Simulation summary

compound	symmetry	theory	remark	directionally averaged hole effective mass (harmonic mean) [mₑ]
Cd3Zn2S3Te2	I-4m2	r2SCAN	doubtful	0.311
ordered PbS0.2Se0.8	I4/m	LDA	doubtful: the gap is so narrow that the bands may be inverted	0.104
ZnSc2Se4	Fd-3m	mBJ	-	0.441
Zn5TeS2Se2	P1	optPBE-vdW	-	0.294